Relaxed structures from a DFT study of one H2 molecule on free-standing pristine monolayer 1H-WSe2

They can include metastable forms, forms that only their symmetry keeps from distorting, and reference structures, such as a clean host or a free molecule. Many lattices were held, and may come from another functional. Learned potentials proposed many of the starting structures, and made any amorphous part.

A sheet (2 H, 54 Se and 27 W atoms), relaxed in r2SCAN+rVV10:
83
Lattice="14.869 8.5846 0 -14.869 8.5846 0 0 0 17" pbc="T T F"
Se -1.653 0.953 5.033
Se 1.651 0.953 5.032
Se -6.609 3.815 5.032
Se -3.305 3.815 5.032
Se -0.001 3.814 5.032
Se 3.303 3.815 5.032
Se 6.608 3.815 5.031
Se -11.566 6.677 5.032
Se -8.262 6.676 5.032
Se -4.957 6.676 5.031
Se -1.653 6.676 5.032
Se 1.651 6.676 5.031
Se 4.956 6.677 5.031
Se 8.26 6.677 5.032
Se 11.564 6.677 5.033
Se -9.914 9.538 5.032
Se -6.609 9.538 5.031
Se -3.305 9.538 5.031
Se -0.001 9.538 5.031
Se 3.303 9.538 5.031
Se 6.608 9.538 5.032
Se 9.912 9.538 5.032
Se -4.957 12.4 5.031
Se -1.653 12.4 5.032
Se 1.651 12.4 5.032
Se 4.955 12.4 5.032
Se -0.001 15.261 5.033
W -3.305 1.907 6.695
W 0 1.907 6.696
W 3.304 1.907 6.695
W -8.261 4.769 6.695
W -4.957 4.769 6.695
W -1.653 4.769 6.695
W 1.651 4.769 6.695
W 4.956 4.769 6.694
W 8.26 4.769 6.694
W -13.218 7.63 6.696
W -9.913 7.63 6.695
W -6.609 7.63 6.694
W -3.305 7.63 6.694
W -0.001 7.63 6.694
W 3.304 7.63 6.694
W 6.608 7.63 6.694
W 9.912 7.63 6.695
W 13.216 7.63 6.696
W -8.261 10.492 6.694
W -4.957 10.492 6.694
W -1.653 10.492 6.694
W 1.651 10.492 6.694
W 4.956 10.492 6.694
W 8.26 10.492 6.695
W -3.305 13.353 6.695
W -0.001 13.353 6.695
W 3.304 13.353 6.695
Se -1.653 0.954 8.358
Se 1.652 0.954 8.358
Se -6.609 3.815 8.358
Se -3.305 3.815 8.358
Se 0 3.815 8.358
Se 3.304 3.815 8.357
Se 6.608 3.815 8.357
Se -11.565 6.677 8.358
Se -8.261 6.677 8.357
Se -4.957 6.677 8.357
Se -1.653 6.677 8.357
Se 1.652 6.677 8.357
Se 4.956 6.677 8.357
Se 8.26 6.676 8.357
Se 11.564 6.676 8.358
Se -9.913 9.538 8.357
Se -6.609 9.538 8.357
Se -3.305 9.538 8.357
Se -0.001 9.538 8.357
Se 3.303 9.538 8.357
Se 6.608 9.538 8.357
Se 9.912 9.538 8.358
Se -4.957 12.399 8.357
Se -1.653 12.399 8.357
Se 1.651 12.399 8.357
Se 4.956 12.399 8.358
Se 0 15.261 8.358
H 14.477 8.789 11.506
H -14.727 8.56 11.969
